Calculated properties

Calculations on KPtF6 in No. 148 with r²SCAN+D3(BJ)+SOC yield a cell volume per atom of 14.1 A^3/atom.
Calculations on KSbTe2 in R3m with PET-MAD-S 1.6 (machine-learned potential) yield a cell volume per atom of 36.2 A^3/atom.
Calculations on MgIr3 in No. 44 (-1.5% biaxial strain in the (001) plane) with PET-OMat-S (machine-learned potential) yield a cell volume per atom of 14.4 A^3/atom.
With PBEsol, we obtain for Li2CaOSe in No. 123 a cell volume per atom of 15.2 A^3/atom.
With WC, we obtain for Sr2RuHgO6 in C2/m a cell volume per atom of 13.8 A^3/atom.
Calculations on Zr2AgAl in No. 139 with AM05 yield a cell volume per atom of 19.0 A^3/atom.
With r²SCAN+SOC, we obtain for In5GaP5As in No. 156 (+2% biaxial strain in the (11-20) plane) a cell volume per atom of 25.9 A^3/atom.
Calculations on InGaAl2P2Sb2 in No. 6 with PBEsol yield a cell volume per atom of 25.6 A^3/atom.